crystal; system; method; remark; quadrupole coupling C_Q of ¹⁷O [MHz]; field-gradient asymmetry η
low-density amorphous InGaZnO₄ (5.53 g/cm³); "O atom (bonded to 4 In; 3.38 Å from the defect) at an O vacancy (charge 0; the missing O was bonded to 2 In, 1 Ga and 1 Zn; nearest metals Ga at 1.4 Å, Zn at 1.6 Å, In at 2.5 Å, In at 2.9 Å and Ga at 3.1 Å)"; r2SCAN; "such values missed their lab check; a learned potential made the glass"; 2.64; 0.59